Simulation summary

vdW-DF3-opt2 predicts that ZrGeTe4 in Cmc21, No. 36 has a ΔHf of -0.52 eV per atom.
HSE06 predicts that CsYZnSe3 in Cmcm, No. 63 has a calculated Eg of 3.13 eV. In experiments on CsYZnSe3 (Cmcm), the band gap is 2.41 eV (orthorhombic, single crystal, (010) face).
r2SCAN0 predicts that tetragonal BaWO4 has a G (polycrystalline average) of 27.6 GPa, an effective isotropic Young modulus Y of 72.6 GPa, an isotropic transverse contraction ratio of 0.315, a single-crystal elastic constant C11 of 103 GPa, a single-crystal elastic constant C12 of 59.3 GPa and a single-crystal elastic constant C13 of 45.0 GPa.
SCAN predicts that alpha-ZrCr2 has a ΔHf of 0.12 eV per atom.
DD-r2SCANH with spin-orbit coupling gives delta-CsSnI3 (on the r2SCAN+rVV10 structure) a calculated Eg of 3.13 eV.
r2SCAN gives layered LiVO2 in R-3m a unit cell dimension a of 2.891 Å and a lattice parameter c of 14.573 Å. Measurements on it find a = 2.841, c = 14.75 Å (layered).
vdW-DF3-opt2 gives CeNi2Al3 in P6/mmm a ΔHf of -0.60 eV per atom.
LDA gives K3GdF6 in P21/c a spin contribution to the Gd magnetic moment of 6.75 μB.